Simulation summary

r2SCAN+rVV10 gives P63/mcm Ta5N6(0001) on Pm-3m ZrRu(111) an ideal work of separation of 3.35 J/m2, a shortest nearest-neighbor distance across the interface of 2.21 angstrom and a work function difference (Ta₅N₆ minus ZrRu) of 0.85 eV.